DFT results

Calculations on PrNaP₂S₆ (P2₁/c) with r²SCAN yield a shear modulus of elasticity of 14 GPa and a modulus of elasticity in tension of 36 GPa.